DFT results

According to rev-vdW-DF2, I* on Rh(111) with 11.9 pre-adsorbed F* per nm² (1.01 nm² cell) has a shortest I-Rh distance (adsorbate I, surface Rh) of 2.58 Å.